Within r2SCAN+rVV10 on rev-vdW-DF2 geometries, an ordered monolayer of the alkyne C20H38 (R-C≡CH → RCC* + ½ H2, R = octadecyl) on pristine Cu(100) (4.51 molecules per nm², 2 per cell) (remark: not checked against measurements) is found to have a ΔE<sub>rxn</sub> per molecule (vs uncoated surface + gas, negative if favourable) of -2.83 eV and a surface work function prior to functionalisation of 4.65 eV. Within r2SCAN+rVV10 on rev-vdW-DF2 geometries, an ordered monolayer of the sulfonic acid C4H10O3S (R-SO3H → RSO3* + H*, R = butyl, H* on a surface anion) on clean anatase TiO<sub>2</sub>(101) surface (5.17 molecules per nm², 2 per cell) (remark: not checked against measurements) is found to have a ΔE<sub>rxn</sub> per molecule (vs uncoated surface + gas, negative if favourable) of -1.88 eV. Within r2SCAN+rVV10 on rev-vdW-DF2 geometries, an ordered monolayer of the carboxylic acid C12H24O2 (R-COOH → RCOO* + H*, R = undecyl, H* on a surface anion) on clean monoclinic HfO<sub>2</sub>(-111) (2.29 molecules per nm², 1 per cell) (remark: not checked against measurements) is found to have a ΔE<sub>rxn</sub> per molecule (vs uncoated surface + gas, negative if favourable) of -3.61 eV. An ordered monolayer of the sulfonic acid C8H18O3S (R-SO3H → RSO3* + ½ H2, R = octyl) on pristine W(110) (4.72 molecules per nm², 1 per cell) was studied in r2SCAN+rVV10 on rev-vdW-DF2 geometries (remark: not checked against measurements), where its ΔE<sub>rxn</sub> per molecule (vs uncoated surface + gas, negative if favourable) equals -3.36 eV and its surface work function prior to functionalisation equals 5.02 eV. An ordered monolayer of the silanetriol C11H24O3Si (O-H* + R-Si(OH)3 → O-Si(OH)2R* + H2O, R = undec-10-enyl) on α-quartz SiO2(0001) with 9.7 geminal silanols per nm² (4.87 molecules per nm², 1 per cell) was studied in r2SCAN+rVV10 on rev-vdW-DF2 geometries (remark: not checked against measurements; the silanes aren't cross-linked; includes a rearrangement of the surface), where its ΔE<sub>rxn</sub> per molecule (vs uncoated surface + gas, negative if favourable) equals -1.33 eV. An ordered monolayer of the phosphonic acid C2H7O3P (R-PO(OH)2 → RPO3H* + H*, R = ethyl, H* on a surface anion) on alpha-phase Al<sub>2</sub>O<sub>3</sub> with a clean exposed (0001) plane (2.56 molecules per nm², 1 per cell) was studied in BEEF-vdW on rev-vdW-DF2 geometries (remark: not checked against measurements; protons moved, so the layer isn't quite the equation's product; includes a rearrangement of the surface), where its ΔE<sub>rxn</sub> per molecule (vs uncoated surface + gas, negative if favourable) equals -4.18 eV. Within BEEF-vdW on rev-vdW-DF2 geometries, an ordered monolayer of the phosphonic acid C18H39O3P (R-PO(OH)2 → RPO3H* + ½ H2, R = octadecyl) on pristine Mo(110) (4.09 molecules per nm², 2 per cell) (remark: not checked against measurements) is found to have a ΔE<sub>rxn</sub> per molecule (vs uncoated surface + gas, negative if favourable) of -3.27 eV and a surface work function prior to functionalisation of 4.80 eV. Within BEEF-vdW on rev-vdW-DF2 geometries, an ordered monolayer of the phosphonic acid C6H7O3P (R-PO(OH)2 → RPO3* + H2, R = phenyl) on bare TiN(100) (3.2 molecules per nm², 2 per cell) (remark: not checked against measurements) is found to have a ΔE<sub>rxn</sub> per molecule (vs uncoated surface + gas, negative if favourable) of -3.06 eV and a surface work function prior to functionalisation of 3.14 eV.